Calculated properties

Q: What does LDA (VWN) give for Y6As5S (C2/m)?
A: The electronic density of states near the Fermi level (within about 0.4 eV) is 0.186 states/eV per atom.